[r2SCAN+rVV10, corrected for spin-orbit coupling] orthorhombic BaI2 [Pnma]: enthalpy of formation = -2.08 eV/atom; vs observed: formation enthalpy -605 kJ/mol, or -2.09 eV/atom (PbCl2 type)